Within PBEsol, Mn substituting for Cu at the (112)[1-10] symmetric tilt grain boundary in θ-CuAl2 (one solute atom per 0.83 nm²) (remark: not checked against measurements) is found to have an E_seg at the most stable segregation site, relative to a substitutional site in bulk CuAl₂ (negative if bound) of -0.62 eV.